DFT results

| crystal | space group | functional | result | lab value |
|---|---|---|---|---|
| ZrSnTe4(102) surface | P2/m | DFT-r2SCAN | surface formation energy 0.02 J/m^2 | - |
| YNi2In | Pmma | revTPSS | formation enthalpy -0.46 eV atom⁻¹ | - |
| MnNi6As | P4/mmm | DFT-r2SCAN | magnetization μ_0M (r2SCAN) 0.91 T; self-consistent anisotropy field B_a at the r2SCAN level -0.5 T; self-consistent r2SCAN energy-product limit 0 kJ/m³; κ (magnetic hardness, r2SCAN, self-consistent) 0.00 | - |
| CdSeO4 | F-43m | DFT-HSE06 | HSE06 bulk modulus 52.7 GPa; modulus of rigidity from HSE06 3 GPa; HSE06 Young's modulus 10 GPa | - |
| Cu2Al2SeS3 | C2 | DFT-r2SCAN | mean atomic volume 19.1 Å³ per atom | - |
| Ti3VC4 | Pm-3m | DFT-r2SCAN | bulk modulus B_0 277 GPa | - |
| MgZnS2(001) surface | P-4m2 | r2SCAN+rVV10 | surface formation energy 0.85 J/m^2 | - |
| Nb3B2(301) surface | P4/mbm | DFT-r2SCAN | work function 3.96 eV | Nb3B2 (P4/mbm): work function 3.37 eV (298 K) |